DFT results

formula; space group; expt.; method; formation energy from the elements [eV per atom]
NbVB4; Immm; -; DFT-PBEsol; -0.76
LiLu2Te3; Immm; -; r2SCAN+rVV10; -1.40
P2O5; Fdd2; formation enthalpy = -3096 kJ/mol for P4O10, or -2.292 eV/atom (orthorhombic, 298 K); DFT-r2SCAN; -2.11
LuScS2; P6_3/mmc; -; DFT-r2SCAN; -2.06
ThCr2B6; Immm; -; DFT-r2SCAN; -0.56
Nb6ReRh; Pm-3; -; DFT-r2SCAN; -0.25
SnO2 (tin(IV) oxide); C2/m; SnO2 (tetragonal, P42/mnm): formation enthalpy = -580.7 kJ/mol (298 K); DFT (LDA); -1.92
Ti(SCN)2Cl2; P-1; -; r2SCAN+D4; -0.57
Bi2CdO4; C2/m; -; r2SCAN+D4; -1.31
SrO2 (strontium dioxide); I4/mmm; formation enthalpy = -153.6 kcal/mol (298 K); r2SCAN+rVV10; -2.16
LiPdH; P4mm; -; DFT-r2SCAN; -0.35
Mg3ZnO4; Pmn2_1; -; DFT-r2SCAN; -2.56
Cs2SnICl3; Cmc2_1; -; r2SCAN+rVV10; -1.73
YSi (yttrium monosilicide); Pnma; YSi (Cmcm): formation enthalpy = -135 kJ/mol (298 K); DFT-r2SCAN; -0.78
ThTe2; P4/nmm; -; r2SCAN+rVV10; -1.31
HfS (hafnium monosulfide); P6_3/mmc; -; DFT-r2SCAN; -1.54